DD-PBE0 on HSE06 geometries gives the Cᵢ-Mg_Si complex in 4H-SiC (4H polytype, charge -1, spin 1/2, on the quasi-cubic site of Si, about Cs symmetry, nucleus: Si with 4 C at 1.78 to 1.87 Å, 1.78 Å from the atom with the most spin, mean of 2 alike) (remark: the isotropic part lacks core polarization) an isotropic ²⁹Si hyperfine coupling a of -88.7 MHz and an axial ²⁹Si hyperfine coupling b (A∥ = a + 2b) of -11.0 MHz.

HSE06 gives the Zn_Si-Pt_Si complex in Si (charge -1, spin 1/2, about Cs symmetry, nucleus: Si with 4 Si at 2.35 to 2.36 Å, 3.92 Å from the atom with the most spin, mean of 2 alike) (remark: sensitive to the k-mesh; rough, as it's sensitive to the k-mesh; the isotropic part lacks core polarization) an isotropic ²⁹Si hyperfine coupling a of -25.2 MHz and an axial ²⁹Si hyperfine coupling b (A∥ = a + 2b) of -4.06 MHz.

r2SCAN on HSE06 geometries gives the Cd_Si defect in alpha-quartz SiO₂ (charge +2, spin 2, about C2 symmetry, nucleus: Si with 4 O at 1.60 to 1.63 Å, 3.59 Å from the atom with the most spin, mean of 2 alike) (remark: a lower, rearranged state exists; the ground state is unsure; the isotropic part lacks core polarization) an isotropic ²⁹Si hyperfine coupling a of 1.25 MHz and an axial ²⁹Si hyperfine coupling b (A∥ = a + 2b) of -0.12 MHz.

DD-PBE0 on HSE06 geometries predicts that the Hᵢ-Al_Si complex in zircon-type ZrSiO₄ (charge +1, spin 1/2, about C1 symmetry, nucleus: Si with 4 O at 1.62 to 1.63 Å, 3.44 Å from the atom with the most spin) (remark: the isotropic part lacks core polarization) has an isotropic ²⁹Si hyperfine coupling a of 2.21 MHz and an axial ²⁹Si hyperfine coupling b (A∥ = a + 2b) of -0.36 MHz.

HSE06 gives the Rhᵢ defect in β-Si₃N₄ (charge -2, spin 1/2, about C3h symmetry, nucleus: Si with 4 N at 1.72 to 1.74 Å, 6.05 Å from the atom with the most spin, mean of 6 alike) (remark: this charge is never the stable one; the isotropic part lacks core polarization) an isotropic ²⁹Si hyperfine coupling a of -2.81 MHz and an axial ²⁹Si hyperfine coupling b (A∥ = a + 2b) of -0.05 MHz.

HSE06 gives the Fe_Si defect in zinc-blende Si₀.₅Ge₀.₅ (space group #216) (an ordered alloy, charge 0, spin 2, about C3v symmetry, nucleus: Si with 4 Ge at 2.39 to 2.40 Å, 7.86 Å from the atom with the most spin, mean of 6 alike) (remark: the isotropic part lacks core polarization) an isotropic ²⁹Si hyperfine coupling a of -1.20 MHz and an axial ²⁹Si hyperfine coupling b (A∥ = a + 2b) of -0.29 MHz.

r2SCAN on HSE06 geometries predicts that P on Si's site next to P on Si's site in HfSiO4 (space group I41/amd) (charge -1, spin 1/2, about C1 symmetry, nucleus: Si with 4 O at 1.61 to 1.63 Å, 5.48 Å from the atom with the most spin) (remark: this charge is never the stable one; the isotropic part lacks core polarization) has an isotropic ²⁹Si hyperfine coupling a of -2.39 MHz and an axial ²⁹Si hyperfine coupling b (A∥ = a + 2b) of -0.23 MHz.

DD-PBE0 on HSE06 geometries predicts that the V_Al-Si_Al complex in AlN (charge -1, spin 1/2, about C1 symmetry, nucleus: Si with 4 N at 1.68 to 1.81 Å, part of the defect, 5.02 Å from the atom with the most spin) (remark: the isotropic part lacks core polarization) has an isotropic ²⁹Si hyperfine coupling a of -0.37 MHz and an axial ²⁹Si hyperfine coupling b (A∥ = a + 2b) of -0.15 MHz.

r2SCAN on HSE06 geometries predicts that La on Zr's site next to Si on Hf's site in HfZrO4 (space group Pc) (polar orthorhombic phase, Hf and Zr in alternate (001) planes, charge 0, spin 1/2, about C1 symmetry, nucleus: Si with 4 O at 1.66 to 1.70 Å, part of the defect, 2.81 Å from the atom with the most spin) (remark: a lower, rearranged state exists; the isotropic part lacks core polarization) has an isotropic ²⁹Si hyperfine coupling a of 2.11 MHz and an axial ²⁹Si hyperfine coupling b (A∥ = a + 2b) of -0.40 MHz.